Ge3Se4 (C2/m), (010) slab, 9.3 Å film
functional: PBEsol+D3(BJ)
near-Fermi-level density of states (DOS, window half-width ≈ 0.2 eV): 0.292 states/eV per atom

Sn2HgBi2 (P-1), (001) surface, 23.0 Å film
functional: HSE12
remark: doubtful
near-Fermi-level density of states (DOS, window half-width ≈ 0.2 eV): 0.412 states/eV per atom

Ag2Cu5 intermetallic (I4/mmm), (100) slab, 6.9 Å film
functional: MGGAC
remark: doubtful
near-Fermi-level density of states (DOS, window half-width ≈ 0.2 eV): 0.274 states/eV per atom

Au2Cu (I4/mmm), (001) surface, 11.4 Å film
functional: TASK
remark: doubtful
near-Fermi-level density of states (DOS, window half-width ≈ 0.2 eV): 0.225 states/eV per atom

ruthenium tungsten oxide (RuWO5) (Pmma), (110) slab, 4.0 Å film
functional: hybrid DFT (HSE06)
near-Fermi-level density of states (DOS, window half-width ≈ 0.2 eV): 0.150 states/eV per atom

Au5In2 (C2/c), (110) surface, 9.6 Å film
functional: DFT (r2SCAN)
near-Fermi-level density of states (DOS, window half-width ≈ 0.2 eV): 0.310 states/eV per atom

Zr5NO2 (C2/c), (110) slab, 9.8 Å film
functional: MVS
near-Fermi-level density of states (DOS, window half-width ≈ 0.2 eV): 0.569 states/eV per atom

TaGa2Al intermetallic, (100)-oriented film, about 11 Å thick ({110} on the underlying tetragonal axes), with Sn for the outermost Al
functional: DFT (r2SCAN)
near-Fermi-level density of states (DOS, window half-width ≈ 0.2 eV): 0.374 states/eV per atom

Fe4Ni intermetallic (R-3m), (10-11) slab, 8.4 Å film
functional: DFT (PBEsol)
near-Fermi-level density of states (DOS, window half-width ≈ 0.2 eV): 1.113 states/eV per atom
degree of spin polarisation around EF: -44.90 %
maximum atom-resolved spin moment: 2.789 μB

tungsten rhenium selenide (WReSe4) (Pmmn), 2D form, 2 layers
functional: optB86b-vdW
near-Fermi-level density of states (DOS, window half-width ≈ 0.2 eV): 0.446 states/eV per atom

HfTiNbSn intermetallic, (110)-oriented film, about 12 Å thick, with In for the outermost Sn
functional: hybrid DFT (HSE06)
near-Fermi-level density of states (DOS, window half-width ≈ 0.2 eV): 0.730 states/eV per atom

NbCo3 intermetallic (Pmmn), (100) slab, 8.2 Å film
functional: DFT (r2SCAN)
near-Fermi-level density of states (DOS, window half-width ≈ 0.2 eV): 0.778 states/eV per atom
degree of spin polarisation around EF: -36.58 %
maximum atom-resolved spin moment: 1.457 μB